Calculated properties

Calculations on SnPbS₂ (No. 123) with MS2 (remark: doubtful: it includes the strain energy of another functional's geometry) yield a ΔE_mix vs. Fm-3m PbS and Fm-3m SnS of 7.135 meV atom⁻¹.